Calculations on Fe₆BSi₂ in P-62m, #189 (+3% biaxial strain in the (0001) plane) with MS-PBEl yield a net magnetic moment μ of 1.43 μB/atom.
With HSE06, we obtain for Ni₂Ir₃La in P6/mmm, #191 a theoretical Eg of 0.00 eV.
With rev-vdW-DF2, we obtain for MoW₃S₈ in Imm2, #44 (-2% biaxial strain in the (010) plane) a cell volume per atom of 17.4 Å^3/atom.
With r2SCAN, we obtain for AgIn6Bi in P4/mmm a ΔEf of 0.05 eV per atom.
With PET-MAD-S 1.6 (machine-learned potential), we obtain for Al₄SrBaS₈ in C222, #21 a ΔEf of -1.74 eV per atom.
With PET-OMAD-S (machine-learned potential), we obtain for WBi₂O₆ in C2/m, #12 (-3% biaxial strain in the (100) plane, other dimensions held) an E_strain of 27.27 meV per atom and an average in-plane stress (tensile positive) of -11.29 GPa.
With PBEsol, we obtain for Zn₃MgS₃Te in P3m1, #156 (remark: without LO-TO splitting) a highest-frequency Γ mode without LO–TO splitting of 381 cm^-1.
Calculations on FeSnPb in Ima2 (spins alternating (100) planes) with PBEsol yield a net magnetic moment μ of 0.00 μB/atom.
With evGW@r2SCAN, we obtain for CaWSe4 in I41/a a photon energy at which the absorption coefficient reaches 10 μm⁻¹ of 2.447 eV, a power reflection coefficient at 589 nm of 28.35 %, a RI at 589 nm of 3.277, a k (589 nm) of 0.045, a RI at 193 nm of 2.111 and a k (193 nm) of 1.772.
With r2SCAN+rVV10, we obtain for ilmenite-type MgGeO3 in R-3 (-0.5% uniaxial strain along [0001]) an electron band mass of 0.35 mₑ.
Calculations on TlBa₂P₂ in Cmc2₁, #36 with r2SCAN yield a cell volume per atom of 33.0 Å^3/atom.
Calculations on Cu₂CeLa₃O₈ in Amm2, #38 (at 4 GPa) with PBEsol yield a lattice constant a of 5.568 Å, a b lattice parameter of 5.572 Å, a unit-cell edge length c of 11.97 Å, a theoretical density of 7.262 g/cm³, an average nearest-neighbor distance of 2.154 Å and a smallest first-neighbour distance of cerium of 2.246 Å.